* V2NiH6 (P21/m): r2SCAN shear modulus 54 GPa, Young's modulus 137 GPa
* Mg<sub>5</sub>(BO<sub>3</sub>)<sub>3</sub>F (No. 62): r2SCAN energy of formation -2.98 eV/atom
* LiPN<sub>2</sub> (No. 122): AFQMC on cohesion (against r²SCAN) correction by AFQMC to the cohesive energy 0.04 eV per atom
* Li-Co-Rh compound LiCo<sub>2</sub>Rh (No. 156): r2SCAN density 7.88 g/cm³, energy above competing phases 47 meV/atom, cohesive energy 4.16 eV/atom, states at Fermi level 0.69 per eV per atom
* Sn2Ge2Sb5 (P-3m1): r²SCAN+rVV10 energy of formation 0.04 eV/atom
* Mn3TiN3 (P4/nmm): r2SCAN net moment 0.00 μB/atom
* YFeSi2 (Cmcm), (061) surface: r2SCAN work function 3.95 eV
* palladium boride PdB<sub>3</sub> (No. 1): r2SCAN energy of formation -0.05 eV/atom